diamond cubic Si (space group Fd-3m), C on Si's site next to interstitial Cl, charge +1, C1 symmetry, local vibrational mode: the 2nd highest of 3, mainly a stretch of Si-C
functional: RPBE at r2SCAN's lattice
harmonic frequency calculated in the 64-atom host supercell with one k-point: 598 cm^-1

the reaction Ti(NH3)Cl2* → TiCl2* + NH3* on N/Ti-terminated TiN(100)
functional: RPBE//rev-vdW-DF2
activation energy from the adsorbed reactant: 0.41 eV

process AlCl(SH)(g) + e⁻ → Al(SH)(g) + Cl⁺(g) + 2e⁻
functional: PBE0-D3(BJ)//ωB97X-D3(BJ)
remark: not checked against measurements
0 K thermochemical limit for the reaction: 16.39 eV

Cu(dmap)2 adsorbed on Al-terminated θ-CuAl2(001) precovered with 5.5 CH3 per nm², 1.83 nm² cell, dmap: 1-dimethylamino-2-propoxide
functional: r2SCAN+rVV10//rev-vdW-DF2
remark: the same calculation in rev-vdW-DF2 missed its lab check on clean surfaces; the surface itself rearranges; the layer rearranges into a higher form than its reference, and a lower one may exist; it binds differently on the clean surface
weakening of adsorption relative to the clean surface (positive if weaker): 0.82 eV

Si32P4O74 supercell representing PSG with Si/P = 8, reaction Si-O + H2 → Si-H + H-O of one molecule with one Si-O bond, at one 1.63 Å bond picked for a low transition state, with the attacked Si bonded to 4 O, and the leaving O to 2 Si at an angle of 127° to the bond
functional: rev-vdW-DF2 on r2SCAN+rVV10 geometries
remark: not checked against measurements; the glass is a bond-switching model
energy of the unreacted molecule adjacent to the bond vs. the isolated molecule and guest-free glass: -0.11 eV

atomic H adsorbed on Ir(111) precovered with 3.9 NH per nm², 1.03 nm² cell
functional: RPBE//rev-vdW-DF2
remark: the same calculation in rev-vdW-DF2 missed its lab check on clean surfaces; the layer has a lower arrangement that the search missed; the search may have missed a lower arrangement of the layer
formation energy E_f with respect to gaseous H2: -0.28 eV
weakening of adsorption relative to the clean surface (positive if weaker): 0.10 eV

a 6-atom Bi cluster on bare monoclinic HfO2(-111), unreacted with the surface
functional: HSE06+D3(BJ)//r2SCAN+rVV10
remark: the same calculation in r2SCAN+rVV10 missed its lab check; the flat form isn't level
energy of the heaped or upright form less the flat-lying form: -1.13 eV

clean ruthenium (0001) surface, pentanenitrile adsorbed, 1.01 nm² cell
functional: r2SCAN+rVV10
change in the cell's dipole moment on adsorption (positive if its positive end points outward): 0.46 e Å
adsorbate-induced work function shift: -0.84 eV
zero-point energy correction to the adsorption energy: -0.06 eV
adsorption entropy ΔS_ads at 250 °C and 1 bar, harmonic approximation: -203 J/(mol K)

FSG (SiOF) with 7 at.% F (modeled as Si36F8O68), reaction Si-O + HCl → Si-Cl + H-O of one molecule with one Si-O bond, mean over 3 typical bonds
functional: rev-vdW-DF2 on r2SCAN+rVV10 geometries
remark: barely checked against measurements; the glass is a bond-switching model; probably about 0.2 eV too low, to judge by coupled cluster on molecules; at some sites the attacked bond doesn't fully break
barrier height ΔE‡ relative to the infinitely separated molecule and glass: 1.59 eV
energy barrier relative to the most stable pre-reaction complex at the bond: 1.51 eV

gaseous ZrF4(PMe3)
functional: PBE0-D3(BJ)
dipole moment of the molecule, μ: 6.13 D
E_HOMO: -7.76 eV
theoretical E_LUMO − E_HOMO: 7.09 eV
zero-point vibrational energy (ZPVE): 320.6 kJ mol⁻¹
S⦵(298 K): 496 J/(mol K)
calculated harmonic wavenumber of the strongest IR absorption band: 641 cm^-1

α-cristobalite SiO2(101) with 4.9 single silanols per nm², N atom (in Cl2H3HfN2; bonded to 2 H, N and Hf) of the adsorbed product of the step O-HfCl3* + N2H4 → O-HfCl2(NHNH2)* + HCl (earlier: HfCl4 binds at O-H and loses Cl as HCl), coverage 0.61 per nm²
functional: r2SCAN ΔSCF on r2SCAN+rVV10 geometries
remark: its lab check passed, but had no case like this; the product may have lower forms
N 1s core-electron binding energy (CEBE) from the adsorbate-free substrate's vacuum level on a scale anchored to one measured line: 406.65 eV

gaseous Si(NHtBu)(OMe)3
functional: PBE0-D3(BJ)
dipole moment of the molecule, μ: 1.01 D
E_HOMO: -6.86 eV
theoretical E_LUMO − E_HOMO: 6.61 eV
zero-point vibrational energy (ZPVE): 703.3 kJ mol⁻¹
S⦵(298 K): 554 J/(mol K)
calculated harmonic wavenumber of the strongest IR absorption band: 1147 cm^-1